Computed values

Within hybrid DFT (HSE06), Cs2SrGe4 (R3) is found to have a volume of 34.5 Å³/atom.
PtF3 (R-3) was studied in DFT (PBE), where its volume equals 14.6 Å³/atom.
orthorhombic O6 Po1 Ra2 Ti1 (Imm2, orthorhombic) was studied in r²SCANh, where its volume equals 15.6 Å³/atom.
Within DFT (PBE), tetragonal Co1 Ir5 U1 Zn1 (P4/mmm, tetragonal) is found to have a volume of 15.2 Å³/atom.
cubic Al1 Fe2 Mo1 (Fm-3m, cubic) was studied in DFT (r2SCAN), where its volume equals 13.0 Å³/atom.
Within DFT (r2SCAN), tetragonal Bi2 N2 U3 (I4/mmm, tetragonal) is found to have a volume of 22.4 Å³/atom.
Within DFT (r2SCAN), Lu2B4O8(C2O4) (P-1) is found to have a volume of 11.8 Å³/atom.
tetragonal Mn3 Ni6 Tl1 (I4/mmm, tetragonal) was studied in r²SCAN+rVV10, where its volume equals 13.0 Å³/atom.
LuAuO (P4/nmm) was studied in optB86b-vdW, where its volume equals 16.7 Å³/atom.
Within DFT (r2SCAN), orthorhombic Li4 Mn2 P3 (C222, orthorhombic) is found to have a volume of 16.2 Å³/atom.
Within r²SCAN+rVV10, monoclinic K1 O6 Ti2 V1 (C2/m, monoclinic) is found to have a volume of 13.0 Å³/atom.
hexagonal Cu1 Li4 N2 Na1 (P6/mmm, hexagonal) was studied in hybrid DFT (HSE06), where its volume equals 11.9 Å³/atom.